- amorphous 68.2HfO2·9.1Al2O3·18.2ZrO2·4.5Ta2O5: r²SCAN+rVV10 (remark: a learned potential made the glass) harmonic cV at 500 K 0.380 J/(g K), harmonic cV at 600 K 0.393 J/(g K)
- amorphous Ta64Ca16Fe11Au9: r²SCAN (remark: a learned potential made the glass; the alloy has partly unmixed) harmonic cV at 100 K 0.129 J/(g K), harmonic cV at 150 K 0.149 J/(g K), harmonic cV at 200 K 0.158 J/(g K), harmonic cV at 250 K 0.163 J/(g K), harmonic cV at room temperature 0.165 J/(g K), harmonic cV at 400 K 0.168 J/(g K)
- amorphous Si0.72Ca0.17Y0.11O0.906N0.579: r²SCAN+rVV10 (remark: a learned potential made the glass) harmonic cV at 500 K 0.843 J/(g K), harmonic cV at 600 K 0.893 J/(g K)
- amorphous W60Zr24B16: r²SCAN (remark: a learned potential made the glass) harmonic cV at 500 K 0.178 J/(g K), harmonic cV at 600 K 0.181 J/(g K)
- amorphous 58.2HfO2·20.9TiO2·9.9Ta2O5·11ZrO2: r²SCAN+rVV10 (remark: a learned potential made the glass) harmonic cV at 100 K 0.132 J/(g K), harmonic cV at 150 K 0.198 J/(g K), harmonic cV at 200 K 0.251 J/(g K), harmonic cV at 250 K 0.291 J/(g K), harmonic cV at room temperature 0.320 J/(g K), harmonic cV at 400 K 0.359 J/(g K)
- amorphous As28Ge28Te23Se21: r²SCAN+rVV10 (remark: a learned potential made the glass) harmonic cV at 100 K 0.203 J/(g K), harmonic cV at 150 K 0.240 J/(g K), harmonic cV at 200 K 0.258 J/(g K), harmonic cV at 250 K 0.267 J/(g K), harmonic cV at room temperature 0.273 J/(g K), harmonic cV at 400 K 0.278 J/(g K)
- amorphous Mo46Ni27W27: r²SCAN (remark: a learned potential made the glass) harmonic cV at 500 K 0.223 J/(g K), harmonic cV at 600 K 0.224 J/(g K)
- amorphous Si43Y26Zr24B7 oxide: r²SCAN+rVV10 (remark: a learned potential made the glass) harmonic cV at 100 K 0.213 J/(g K), harmonic cV at 150 K 0.328 J/(g K), harmonic cV at 200 K 0.419 J/(g K), harmonic cV at 250 K 0.490 J/(g K), harmonic cV at room temperature 0.546 J/(g K), harmonic cV at 400 K 0.627 J/(g K)
- amorphous W50Mo31Si19: r²SCAN (remark: a learned potential made the glass) harmonic cV at 100 K 0.118 J/(g K), harmonic cV at 150 K 0.150 J/(g K), harmonic cV at 200 K 0.166 J/(g K), harmonic cV at 250 K 0.176 J/(g K), harmonic cV at room temperature 0.181 J/(g K), harmonic cV at 400 K 0.188 J/(g K)
- amorphous Ti64B30W6: r²SCAN (remark: a learned potential made the glass) harmonic cV at 500 K 0.514 J/(g K), harmonic cV at 600 K 0.526 J/(g K)
- amorphous Si93O7 (2.376 g/cc): r²SCAN+rVV10 (remark: a learned potential made the glass) harmonic cV at 100 K 0.298 J/(g K), harmonic cV at 150 K 0.461 J/(g K), harmonic cV at 200 K 0.582 J/(g K), harmonic cV at 250 K 0.666 J/(g K), harmonic cV at room temperature 0.724 J/(g K), harmonic cV at 400 K 0.795 J/(g K)
- amorphous Si29C35N36 (2.783 g/cc): r²SCAN+rVV10 (remark: a learned potential made the glass) harmonic cV at 100 K 0.153 J/(g K), harmonic cV at 150 K 0.310 J/(g K), harmonic cV at 200 K 0.465 J/(g K), harmonic cV at 250 K 0.606 J/(g K), harmonic cV at room temperature 0.727 J/(g K), harmonic cV at 400 K 0.916 J/(g K)
- amorphous 65.5In2O3·16.4Ga2O3·18.2ZnO: r²SCAN+rVV10 (remark: a learned potential made the glass) harmonic cV at 100 K 0.176 J/(g K), harmonic cV at 150 K 0.253 J/(g K), harmonic cV at 200 K 0.312 J/(g K), harmonic cV at 250 K 0.355 J/(g K), harmonic cV at room temperature 0.385 J/(g K), harmonic cV at 400 K 0.423 J/(g K)
- amorphous Ge44Sb14Te31Se11: r²SCAN+rVV10 (remark: a learned potential made the glass) harmonic cV at 500 K 0.253 J/(g K), harmonic cV at 600 K 0.254 J/(g K)
- amorphous Si89B11 oxynitride with 10% N: r²SCAN+rVV10 (remark: a learned potential made the glass; the cells have voids) harmonic cV at 100 K 0.251 J/(g K), harmonic cV at 150 K 0.402 J/(g K), harmonic cV at 200 K 0.532 J/(g K), harmonic cV at 250 K 0.643 J/(g K), harmonic cV at room temperature 0.738 J/(g K), harmonic cV at 400 K 0.885 J/(g K)
- amorphous Si0.75Ba0.15Al0.1O1.4N0.267: r²SCAN+rVV10 (remark: a learned potential made the glass; the cells have voids) harmonic cV at 100 K 0.218 J/(g K), harmonic cV at 150 K 0.335 J/(g K), harmonic cV at 200 K 0.433 J/(g K), harmonic cV at 250 K 0.516 J/(g K), harmonic cV at room temperature 0.585 J/(g K), harmonic cV at 400 K 0.688 J/(g K)
- amorphous Zr53Cu20Ni16Ta11: r²SCAN (remark: a learned potential made the glass) harmonic cV at 500 K 0.272 J/(g K), harmonic cV at 600 K 0.273 J/(g K)
- amorphous Si0.65Ca0.19B0.16O0.901N0.552: r²SCAN+rVV10 (remark: a learned potential made the glass) harmonic cV at 500 K 0.964 J/(g K), harmonic cV at 600 K 1.03 J/(g K)
- amorphous Fe63Co13Ti10B14: r²SCAN (remark: a learned potential made the glass) harmonic cV at 100 K 0.241 J/(g K), harmonic cV at 150 K 0.336 J/(g K), harmonic cV at 200 K 0.391 J/(g K), harmonic cV at 250 K 0.423 J/(g K), harmonic cV at room temperature 0.444 J/(g K), harmonic cV at 400 K 0.468 J/(g K)
- amorphous Si0.8B0.2O0.438N0.975: r²SCAN+rVV10 (remark: a learned potential made the glass) harmonic cV at 100 K 0.183 J/(g K), harmonic cV at 150 K 0.336 J/(g K), harmonic cV at 200 K 0.479 J/(g K), harmonic cV at 250 K 0.606 J/(g K), harmonic cV at room temperature 0.716 J/(g K), harmonic cV at 400 K 0.885 J/(g K)
- amorphous Si11B80N9 (1.850 g/cc): r²SCAN+rVV10 (remark: a learned potential made the glass) harmonic cV at 500 K 1.47 J/(g K), harmonic cV at 600 K 1.58 J/(g K)
- amorphous Ge45Te50Se5: r²SCAN+rVV10 (remark: a learned potential made the glass) harmonic cV at 500 K 0.246 J/(g K), harmonic cV at 600 K 0.246 J/(g K)
- amorphous C78H22 (1.854 g/cc): r²SCAN+rVV10 (remark: a learned potential made the glass) harmonic cV at 500 K 1.45 J/(g K), harmonic cV at 600 K 1.65 J/(g K)
- amorphous 69SiO2·31GeO2: r²SCAN+rVV10 (remark: a learned potential made the glass) harmonic cV at 100 K 0.241 J/(g K), harmonic cV at 150 K 0.367 J/(g K), harmonic cV at 200 K 0.471 J/(g K), harmonic cV at 250 K 0.557 J/(g K), harmonic cV at room temperature 0.629 J/(g K), harmonic cV at 400 K 0.738 J/(g K)
- amorphous Co65Zr20B15: r²SCAN (remark: a learned potential made the glass) harmonic cV at 500 K 0.408 J/(g K), harmonic cV at 600 K 0.414 J/(g K)
- amorphous 55HfO2·26ZrO2·19TiO2: r²SCAN+rVV10 (remark: a learned potential made the glass) harmonic cV at 500 K 0.409 J/(g K), harmonic cV at 600 K 0.423 J/(g K)
- amorphous 69.9ZnO·7.5In2O3·14GeO2·8.6SiO2: r²SCAN+rVV10 (remark: a learned potential made the glass) harmonic cV at 500 K 0.561 J/(g K), harmonic cV at 600 K 0.579 J/(g K)
- amorphous Co73Zr7B20: r²SCAN (remark: a learned potential made the glass) harmonic cV at 100 K 0.222 J/(g K), harmonic cV at 150 K 0.310 J/(g K), harmonic cV at 200 K 0.363 J/(g K), harmonic cV at 250 K 0.396 J/(g K), harmonic cV at room temperature 0.418 J/(g K), harmonic cV at 400 K 0.444 J/(g K)
- amorphous 79.5SiO2·20.5Al2O3: r²SCAN+rVV10 (remark: a learned potential made the glass) harmonic cV at 100 K 0.265 J/(g K), harmonic cV at 150 K 0.421 J/(g K), harmonic cV at 200 K 0.552 J/(g K), harmonic cV at 250 K 0.662 J/(g K), harmonic cV at room temperature 0.754 J/(g K), harmonic cV at 400 K 0.892 J/(g K)
- amorphous Hf77Ta17Al6 oxide: r²SCAN+rVV10 (remark: a learned potential made the glass) harmonic cV at 500 K 0.333 J/(g K), harmonic cV at 600 K 0.345 J/(g K)
- amorphous Si0.69B0.31O1.041N0.536: r²SCAN+rVV10 (remark: a learned potential made the glass; the cells have voids) harmonic cV at 500 K 1.03 J/(g K), harmonic cV at 600 K 1.11 J/(g K)
- amorphous 63.7ZrO2·24.6TiO2·11.7Y2O3: r²SCAN+rVV10 (remark: a learned potential made the glass) harmonic cV at 500 K 0.579 J/(g K), harmonic cV at 600 K 0.598 J/(g K)